Computed values

According to r2SCAN meta-GGA, a-Hf0.43Ti0.31Zr0.26O2 (remark: a learned potential made the glass) has a zero-frequency dielectric constant of 23.442.